First-principles data

SiO2(0001) (α-quartz) with a surface hydroxyl density of 9.7 nm⁻² in the form of geminal silanols, etch step (*O)2Si(OH)2 + HF(g) + HF(g) → (*O)2SiF(OH) + HF(g) + H2O(g) (HF replacing OH, with a second HF as the proton's relay), surface unit cell of 1.44 nm² by r²SCAN+rVV10 → ZPE(TS) − ZPE(adsorbed state) -0.02 eV, zero-point energy correction to the transition-state energy, relative to the separated reactants 0.13 eV, zero-point correction to the co-adsorption energy of both molecules before reaction 0.14 eV, ZPE correction to the reaction energy (separated reactants → separated products) 0.00 eV
H/Si(111) at a coverage of one H on every top-layer Si atom, etch step (*Si)GeH(OH)2 → *Si(OH) + GeH(OH)(g) (GeH(OH) leaving), 1.15 nm² supercell by r²SCAN+rVV10 → zero-point correction to the activation barrier -0.03 eV, zero-point correction to the reaction energy (to the separated products) -0.07 eV